DFT results

[vdW-DF] HfVO₄ [P2₁/c], (001) slab, 9.7-Å-thick slab: largest spin moment on one atom = 1.005 μB
[r2SCAN+SOC] Mg₃IrZn₈ [Cm], neutral C at an interstitial site (Cᵢ), supercell of 36 atoms: density of states within about 0.4 eV of the Fermi level = 0.234 states/eV per atom
[DFT-LDA] Y2Sc4AlIn3N10 [C2]: hole mass (harmonic mean over directions) = 0.597 m_e
[TM] InAl₅N₃P₃ [P3m1], N-site Si (Si(N)) (site 1 of 3), sublattice concentration 1/12: substitution energy = 3.9 eV
[HSE06 hybrid DFT] YPd2Zn4 [P42/mnm]: density of states within about 0.4 eV of the Fermi level = 0.297 states/eV per atom
[DFT-LDA] VSe₅ [Cmcm], atomically thin sheet, 2 ML (remark: doubtful: the k-mesh, or the interpolation on it, may be too coarse): density of states within about 0.2 eV of the Fermi level = 0.320 states/eV per atom
[DFT (PBEsol)] RuRhNiAl3 [P4mm], Ge substituting for Al (next to 6 Al, 4 Ni and 4 Ru), 1 in 12: density of states within about 0.4 eV of the Fermi level = 0.316 states/eV per atom
[MS-B86bl] Y3SeS2 [P-3m1], neutral S interstitial, 24-atom cell: density of states within about 0.4 eV of the Fermi level = 0.408 states/eV per atom
[DD-PBE0] Sr₃AlO₄F [I4/mcm], Sr-site K (K(Sr)) (10-fold site), sublattice concentration 1/12: theoretical gap between filled and empty levels = 0.000 eV, net spin moment of the cell = 1 μB, largest spin moment on one atom = 0.097 μB
[r2SCAN meta-GGA] CaNi₅Al₇ [Imm2], neutral Ca-on-Al antisite defect (Ca(Al)) (next to 6 Al and 4 Ni), vs. pure elements, 26 atoms/cell: formation energy = 3.5 eV
[HSE06 hybrid DFT] CoAu₃Cu₂Sn₆ [C2/m], (100) slab, 13.0-Å-thick slab (remark: doubtful: it includes the strain energy of another functional's geometry): surface energy = 0.9 J/m²
[r2SCAN+rVV10] TaSn₃S₈ [P2/m], neutral Cu at an interstitial site (Cuᵢ), supercell of 24 atoms: density of states within about 0.4 eV of the Fermi level = 0.200 states/eV per atom